{"formula": "C3 Ta2 Ti1", "sg": "Pmmm, orthorhombic", "case": "neutral vacant C site (Va_C) (site 1 of 4), 48-atom simulation cell, with respect to the elemental phases", "xc": "PBEsol", "defect formation enthalpy ΔHf [eV]": 0.7}
{"formula": "NiPt", "sg": "P3m1", "case": "(11-20) surface, 4.0 Å film", "xc": "LDA", "remark": "doubtful: it includes the strain energy of another functional's geometry", "surface formation energy [J m-2]": 2.9}
{"formula": "CdHgZn3S5", "sg": "Pm", "xc": "r²SCAN", "electron effective mass [m0]": 0.16}
{"formula": "Ni4 Pd3 Pt1", "sg": "I4/mmm, tetragonal", "case": "(100) slab, film thickness 5.7 Å", "xc": "PBEsol", "magnetic moment [μB/atom]": 0.6}